First-principles data

[r2SCAN+rVV10] bare Mo(110), Si atom (bonded to 2 H and 2 N, and to 4 Mo of the surface) of intact adsorbed SiH2(NEt2)2, coverage 0.65 per nm² (remark: at best metastable, as a reacted form is lower): smallest bonded Si–H distance = 1.67 Å, longest Si–H bond = 1.68 Å, Si-N bond distance = 1.81 Å, shortest adsorbate–surface Si–Mo distance = 2.49 Å, longest Si–Mo bond length to the surface = 2.89 Å, perpendicular height above the outermost heavy atom of the adsorbate-free substrate = 1.9 Å